| Crystal | Symmetry | System | Functional | Remark | Result |
|---|---|---|---|---|---|
| ordered Sn0.5Ge0.5Se0.5Te0.5 | Pm | under an applied pressure of 1 GPa | rev-vdW-DF2 | - | V/N 26.9 A^3/atom |
| Zr6CN5 | C2/m | ε_biax = +1% in the (010) plane | LDA | - | average DOS within approximately ±0.4 eV of the Fermi level 0.301 states/eV per atom |
| OsSbS | P2_1/c | under uniaxial strain of +3% in the [100] direction | PBEsol | - | largest Os–ligand distance in the first coordination shell 2.814 Å; average transverse strain -0.654 % |
| ordered Hf0.6Zr0.4N | C2/m | (001) biaxial strain, ε∥ = +4.5%, ε⊥ = 0 | PBE | - | average DOS within approximately ±0.2 eV of the Fermi level 0.357 states/eV per atom; energy relative to the unstrained structure 81.84 meV atom⁻¹; mean in-plane normal stress in the tension-positive convention 22.13 GPa |
| InLiO | P4/mmm | -2.25% biaxial strain in the (001) plane, other dimensions held | r2SCAN | - | average DOS within approximately ±0.2 eV of the Fermi level 0.114 states/eV per atom; energy relative to the unstrained structure 8.667 meV atom⁻¹; mean in-plane normal stress in the tension-positive convention -4.652 GPa |
| ordered Cd0.25Zn0.75S0.5Te0.5 | Cmm2 | uniaxial [001] strain of +1.5%, laterally clamped | PBEsol | - | hole effective mass (harmonic mean over directions) 0.206 m₀; energy relative to the unstrained structure 0.970 meV atom⁻¹; tension-positive uniaxial stress 1.206 GPa |
| NbTiSi4 | F222 | ε_biax = +1.5% in the (100) plane | PBE | - | average DOS within approximately ±0.2 eV of the Fermi level 0.279 states/eV per atom |
| TiVSi2 | Cmmm | under uniaxial strain of +1.5% in the [001] direction | r2SCAN | doubtful | mean Fermi speed 3.549 10⁵ m/s |
| V2SiGe3 | Amm2 | - | RPBE | - | V/N 14.8 A^3/atom |
| ordered W0.25Mo0.75S1.5Se0.5 | Cm | under an applied pressure of 1.5 GPa | PBE+D3(BJ) | - | V/N 17.5 A^3/atom |
| PtRuGeSi | Pmn2_1 | - | HSEsol | - | calculated energy gap 0.00 eV |
| RuV2CoO6 | R3 | (0001) biaxial strain, ε∥ = +2%, ε⊥ = 0 | r2SCAN | doubtful | average DOS within approximately ±0.2 eV of the Fermi level 0.494 states/eV per atom; spin polarization P close to the Fermi level 100 %; highest spin moment of any atom 2.567 μB; energy relative to the unstrained structure 10.08 meV atom⁻¹; mean in-plane normal stress in the tension-positive convention 8.182 GPa |